Simulation summary

Q: What does PBEsol give for Ca$_2$HgZnTe$_4$ (space group R3m, No. 160)?
A: The hole mass (harmonic mean over directions) is 0.182 m_e.

Task: estimate the r2SCAN+rVV10 result for PbGeO$_4$ (space group I4$_1$md, No. 109).
Answer: hole mass (harmonic mean over directions) 1.493 m_e

Q: What does LDA give for SrCa$_2$I$_6$ (space group P$\bar{6}$, No. 174) (remark: doubtful)?
A: The hole mass (harmonic mean over directions) is 0.764 m_e.

Q: What does r2SCAN give for Li$_2$CrOCl$_5$ (space group Cm, No. 8) (remark: doubtful)?
A: The hole mass (harmonic mean over directions) is 3.547 m_e.

Q: What does mBEEF give for SrOBr (space group C2/m) (remark: doubtful)?
A: The hole mass (harmonic mean over directions) is 7.554 m_e.

Q: What does r2SCAN give for tetragonal BeAg₂I₄ (space group #121)?
A: The hole mass (harmonic mean over directions) is 0.645 m_e.

Task: estimate the TASK result for NaSbS (space group P2$_1$/m, No. 11) (remark: doubtful).
Answer: hole mass (harmonic mean over directions) 0.181 m_e

Task: estimate the HSE06 result for Li$_5$HBr$_3$F (space group Cm, No. 8) (remark: doubtful).
Answer: hole mass (harmonic mean over directions) 0.840 m_e

Q: What does LDA give for K$_2$Na$_2$GeO$_4$ (space group C2/m, No. 12) (remark: doubtful)?
A: The hole mass (harmonic mean over directions) is 0.999 m_e.

Q: What does r2SCAN+D3(BJ)+SOC give for CdHgZn$_2$Se$_4$ (space group P3m1, No. 156)?
A: The hole mass (harmonic mean over directions) is 0.185 m_e.

Q: What does vdW-DF-cx+U give for Be$_2$Cd$_2$ZnHgS$_6$ (space group Cm, No. 8)?
A: The hole mass (harmonic mean over directions) is 0.412 m_e.

Q: What does rVV10 give for Sn$_2$PtSe$_3$S$_3$ (space group P1, No. 1)?
A: The hole mass (harmonic mean over directions) is 0.262 m_e, the shear modulus (Hill average) is 19.37 GPa, the Young's modulus (Hill average) is 49.43 GPa, the highest zone-centre vibration of the computed cell is 290.3 cm⁻¹, the energy of mixing from Sn2PtSe6 and Sn2PtS6 in the P-31m structure is 2.942 meV/atom and the Poisson's ratio (Hill average) is 0.276.